Computed values

According to r2SCAN+rVV10//rev-vdW-DF2, SiHCH3(a) → SiCH3(a) + H(a) on the Mo(110) facet (remark: the same calculation in rev-vdW-DF2 missed its lab check; the saddle is mainly another motion than the bond's breaking) has a transition-state energy relative to the adsorbed reactant of 0.27 eV.

According to r2SCAN+rVV10//rev-vdW-DF2, the reaction Ru(dmbd)(CO)3* → Ru(CH3C(CH)C(CH2)CH3)(CO)3* + H* on Ru(0001) precovered with 3.8 NH per nm² (1.59 nm² cell, dmbd: 2,3-dimethylbutadiene) (remark: the same calculation in rev-vdW-DF2 missed its lab check on clean surfaces' barriers; DFT didn't follow the whole path) has a transition-state energy relative to the adsorbed reactant of 0.59 eV, an apparent activation energy relative to the gas-phase reactant of -3.13 eV and a transition-state energy relative to that on the clean surface, both referenced to the gas phase of 1.09 eV.